We ran r²SCAN+rVV10 on Ba2Cu2Se5U [C2/m, #12] and found that its theoretical density is 6.66 g cm⁻³ and its E_coh is 4.78 eV per atom.
We ran r²SCAN on In2Li3Rh3 [I-42d, #122] (spin polarisation off) and found that its theoretical density is 7.74 g cm⁻³, its E_coh is 3.64 eV per atom and its density of states at the Fermi energy is 0.28 per eV per atom.
When KMnF4 [C2/m] is calculated with r²SCAN+U+rVV10, the theoretical density is 3.22 g cm⁻³.
When Mo2NiO6 [Pnnm, #58] is calculated with r²SCAN+U, the theoretical density is 5.82 g cm⁻³ and the signed distance to the hull of all other phases (positive above) is 11 meV atom⁻¹.